Within r²SCAN, monoclinic KEu(CO3)2 [No. 15] is found to have a m_e* along b of 9.3 m0, a m_e* (9° from a*) of 11 m0 and a conduction-band effective mass at 9° from the c axis of 40 m0.
Within r²SCAN+U, 8H hexagonal barium manganite is found to have a m_e* in the ab plane of 2.7 m0 and an effective mass of electrons along the crystallographic c axis of 3.5 m0.
trigonal BaSnPoO6 [No. 149] was studied in r²SCAN, where its m_e* in the ab plane equals 0.57 m0 and its effective mass of electrons along the crystallographic c axis equals 0.80 m0.
Within r²SCAN+rVV10, RbK3Pa2Se6 [C2/m] is found to have a m_e* along b of 6.8 m0 and an effective mass of electrons along the crystallographic c axis of 27 m0.
SrSc(PO4)2 [C2/m] was studied in r²SCAN, where its conduction-band effective mass at 2° from [101] equals 0.65 m0, its m_e* along b equals 6.5 m0 and its conduction-band effective mass at 14° from [10−1] equals 8.1 m0.
Within r²SCAN, tetragonal RbTl4F5 [No. 87] is found to have a m_e* in the ab plane of 1.1 m0 and an effective mass of electrons along the crystallographic c axis of 0.50 m0.
Within r²SCAN+rVV10, tetragonal NH4AlBr4 [No. 88] is found to have a m_e* in the ab plane of 0.36 m0 and an effective mass of electrons along the crystallographic c axis of 0.43 m0.
triclinic C16H14F6N4O6S2Te2 [No. 2] was studied in r²SCAN+rVV10, where its m_e* along b equals 1.2 m0.
Within r²SCAN+rVV10, triclinic C13H10ClNO [No. 2] is found to have a m_e* (10° from a*) of 2.9 m0, a conduction-band effective mass at 14° from [011] of 11 m0 and a conduction-band effective mass at 18° from [1−11] of 22 m0.
Within r²SCAN+rVV10, triclinic C11H10F2O2 [No. 2] is found to have a m_e* (24° from a*) of 3.6 m0 and a conduction-band effective mass at 10° from [110] of 6.2 m0.
orthorhombic Rb3VTe2S2 [No. 42] was studied in r²SCAN+rVV10, where its m_e* along b equals 0.83 m0, its electron effective mass along a equals 1.8 m0 and its effective mass of electrons along the crystallographic c axis equals 2.1 m0.
rhombohedral KTlAl2Br8 [No. 148] was studied in r²SCAN+rVV10, where its m_e* in the ab plane equals 1.9 m0 and its effective mass of electrons along the crystallographic c axis equals 8.1 m0.
monoclinic Cs4V2S7 [No. 12] was studied in r²SCAN+rVV10, where its conduction-band effective mass at 22° from the normal to the (001) plane equals 1.2 m0, its m_e* along b equals 3.7 m0 and its conduction-band effective mass at 7° from [10−1] equals 4.5 m0.
Within r²SCAN, monoclinic Ag2Sc2SnS6 [No. 12] is found to have an electron effective mass along a of 0.56 m0, a m_e* along b of 0.59 m0 and an effective electron mass along c* of 4.2 m0.
Within r²SCAN+rVV10, WMoTe2Se2 [P-6m2] is found to have a m_e* in the ab plane of 0.32 m0.
Within r²SCAN, monoclinic CaCuO2 [No. 12] is found to have a m_e* along b of 4.1 m0 and a conduction-band effective mass at 12° from the normal to the (001) plane of 16 m0.
Within r²SCAN+rVV10, Cs2BaSrBr6 [P21/c] is found to have a m_e* along b of 0.37 m0 and an effective mass of electrons in the plane perpendicular to that direction of 0.38 m0.
trigonal AcInTeO6 [No. 163] was studied in r²SCAN, where its m_e* in the ab plane equals 0.40 m0 and its effective mass of electrons along the crystallographic c axis equals 0.46 m0.
monoclinic CsBaAs3 [No. 12] was studied in r²SCAN+rVV10, where its m_e* along b equals 0.31 m0, its conduction-band effective mass at 12° from the normal to the (001) plane equals 2.6 m0 and its electron mass 12° off the a-axis equals 3.6 m0.
Within r²SCAN, rhombohedral Na4Er3BiS8 [No. 166] is found to have a m_e* in the ab plane of 0.63 m0 and an effective mass of electrons along the crystallographic c axis of 0.88 m0.
orthorhombic K2InMoF6 [No. 59] was studied in r²SCAN+U, where its electron effective mass along a equals 0.71 m0, its effective mass of electrons along the crystallographic c axis equals 1.7 m0 and its m_e* along b equals 9.1 m0.
Within r²SCAN+rVV10, tetragonal MgCdSe2 [No. 115] is found to have a m_e* in the ab plane of 0.17 m0 and an effective mass of electrons along the crystallographic c axis of 0.19 m0.
Within r²SCAN, monoclinic Ca7V3N9 [No. 11] is found to have a m_e* along b of 0.71 m0, a conduction-band effective mass at 7° from [10−1] of 1.1 m0 and a m_e* (27° from a*) of 1.4 m0.
monoclinic KLi3Np2S6 [No. 12] was studied in r²SCAN, where its m_e* along b equals 4.6 m0 and its electron effective mass along a equals 23 m0.